DFT-PBEsol run on tetragonal TiAl2Ru3 [P4/mmm] finished: mean density of states in a window of roughly ±0.2 eV centred on E_F = 0.653 states/eV per atom, polycrystalline shear modulus in the Voigt-Reuss-Hill approximation = 109.1 GPa, modulus of elasticity (Hill average) = 281.6 GPa, C11 = 373.6 GPa, C12 = 144.7 GPa, C13 = 152.4 GPa
DFT (LDA) run on tetragonal PtCu2 [I4/mmm] finished: mean density of states in a window of roughly ±0.2 eV centred on E_F = 0.363 states/eV per atom, mean Fermi velocity ⟨v_F⟩ = 8.013 10⁵ m/s
DFT (r2SCAN) run on α-WB [I41/amd] finished: mean density of states in a window of roughly ±0.2 eV centred on E_F = 0.287 states/eV per atom
DFT-PBE run on 3R-CaSi2 [R-3m], +2.4% uniaxial strain along [1-100] finished: mean density of states in a window of roughly ±0.2 eV centred on E_F = 0.236 states/eV per atom, mean Fermi velocity ⟨v_F⟩ = 4.142 10⁵ m/s, Drude plasma energy ħω_p averaged over directions = 2.519 eV, direction-averaged resistivity scaling figure of merit (ρ_0λ) = 38.19 10⁻¹⁶ Ω m²
r2SCAN+D3(BJ) run on TaNbCN [P3m1] finished: mean density of states in a window of roughly ±0.2 eV centred on E_F = 0.554 states/eV per atom, mean Fermi velocity ⟨v_F⟩ = 3.590 10⁵ m/s, Drude plasma energy ħω_p averaged over directions = 4.375 eV, intraband plasma frequency ω_p (E ∥ ab) = 4.013 eV, Drude plasma energy ħω_p along the c axis = 5.019 eV, direction-averaged resistivity scaling figure of merit (ρ_0λ) = 11.38 10⁻¹⁶ Ω m²
DFT-PBE run on rhombohedral dibarium nitride (Ba2N) [R-3m], shear strain of +4.5% between the [11-20] and [0001] directions finished: mean density of states in a window of roughly ±0.2 eV centred on E_F = 0.653 states/eV per atom, mean Fermi velocity ⟨v_F⟩ = 2.772 10⁵ m/s
DFT-PBEsol run on orthorhombic WMoNSi [Pmm2], cell parameters taken from WMoCSi finished: mean density of states in a window of roughly ±0.2 eV centred on E_F = 0.453 states/eV per atom, mean Fermi velocity ⟨v_F⟩ = 4.000 10⁵ m/s, Drude plasma energy ħω_p averaged over directions = 4.297 eV, direction-averaged resistivity scaling figure of merit (ρ_0λ) = 12.65 10⁻¹⁶ Ω m²
DFT-PBE run on cubic NbZn2 [Fd-3m] finished: mean density of states in a window of roughly ±0.2 eV centred on E_F = 0.418 states/eV per atom, polycrystalline shear modulus in the Voigt-Reuss-Hill approximation = 104.2 GPa, modulus of elasticity (Hill average) = 256.2 GPa, C11 = 308.5 GPa, C12 = 81.87 GPa, C44 = 98.59 GPa